amorphous HfO₂ surface bearing 6.7 OH groups per nm², reaction Hf(NEtMe)4 → HfC12H32N4(H)* (in which the surface's O-H bond parts, with what it took from the surface in brackets; Hf(NEtMe)4 = tetrakis(ethylmethylamido)hafnium) at a full inhibitor layer of aniline (bound by aniline + OH* → C6H6N* + H2O; 4.2 per nm²), less one molecule per cell,, 1.19 nm² surface unit cell, gas-phase pressure of 10 Pa; transition-state theory on ωB97M-V//r2SCAN+rVV10 (remark: not checked against measurements; crowded by its periodic images; one patch of a glass that a learned potential made; with estimated vibrations); Arrhenius activation energy of the reaction from the adsorbed state (250 °C): 0.18 eV; log10 of the rate constant of the reaction from the adsorbed state in s⁻¹ (250 °C): 9.3; log10 of the forward rate per site in s⁻¹, ignoring the reverse reaction (250 °C): 3.1
bare Cu(111), reaction HfCp(NMe2)3 → C11H22HfN3* + H* (by C-H scission; HfCp(NMe2)3 = (cyclopentadienyl)tris(dimethylamido)hafnium) at a full inhibitor layer of trichloro(propyl)silane (bound by Si(nPr)Cl3 → SiC3H7Cl2* + Cl*; 2.0 per nm²), less one molecule per cell,, 1.48 nm² cell, gas at 10 Pa; transition-state theory on rev-vdW-DF2//r2SCAN+rVV10 (remark: not checked against measurements; an unconfirmed saddle; the inhibitors move aside, over an unknown barrier; with estimated vibrations); Arrhenius activation energy of the reaction from the adsorbed state (250 °C): 0.55 eV; log10 of the rate constant of the reaction from the adsorbed state in s⁻¹ (250 °C): 7.4; log10 of the reverse rate constant in s⁻¹ (250 °C): 11.3; log10 of the reaction probability per collision (250 °C): -0.4
amorphous Si₃N₄ film surface with NH₂ and NH site densities of 4.3 and 4.3 nm⁻², respectively, reaction [C5H9O2]* + Ru(EtCp)2 → EtCp* + [C5H9O2]Ru(EtCp) (Ru(EtCp)2 = bis(ethylcyclopentadienyl)ruthenium) at a full inhibitor layer of pivalic acid (bound by tBuCOOH + NH2* → C5H9O2* + NH3; 3.4 per nm²), 1.16 nm² surface unit cell, gas-phase pressure of 10 Pa; transition-state theory on ωB97M-V//r2SCAN+rVV10 (remark: not checked against measurements; from a constrained structure, not a true saddle; its edge-sharing tetrahedra may be unusually reactive; one patch of a glass that a learned potential made; other bonds change too; the slab has a lower form; with estimated vibrations); Arrhenius activation energy of the reaction from the adsorbed state (250 °C): 9.37 eV; log10 of the rate constant of the reaction from the adsorbed state in s⁻¹ (250 °C): -77.3; log10 of the reaction probability per collision (250 °C): -89.6
hydroxylated (1̄11) surface of monoclinic ZrO₂, with 4.5 bridging OH groups per nm², reaction Zr(NMe2)4 → Zr(NMe2)3* + NMe2* (Zr(NMe2)4 = tetrakis(dimethylamido)zirconium) at a full inhibitor layer of (dimethylamino)trimethylsilane (bound by SiMe3(NMe2) + H* → SiC3H9* + C2H7N; 3.0 per nm²), 1.33 nm² surface unit cell, gas-phase pressure of 10 Pa; transition-state theory on r2SCAN+rVV10 (remark: not checked against measurements; a higher saddle may lie on the way; from a constrained structure, not a true saddle; with estimated vibrations); Arrhenius activation energy of the reaction from the adsorbed state (250 °C): 3.41 eV; log10 of the prefactor of the reaction from the adsorbed state in s⁻¹ (250 °C): 6.8; log10 of the rate constant of the reaction from the adsorbed state in s⁻¹ (250 °C): -26.0; log10 of the reaction probability per collision (250 °C): -39.2